Simulation summary

SevenNet-l3i5 (machine-learned potential) run on Pt2Ru2GeSi (space group R3m) finished: energy of formation = -0.33 eV per atom
SevenNet-0 (machine-learned potential) run on Ta2GaAl (space group Pmmm) (remark: doubtful: it relaxed to a cell whose proportions differ from the given one's by over 8%) finished: energy of formation = -0.25 eV per atom
DFT-PBE run on ZnAuGe2 (space group Pmn21) finished: energy of formation = 0.11 eV per atom
DFT-PBE run on V4S7Se (space group R3m) finished: energy of formation = -0.79 eV per atom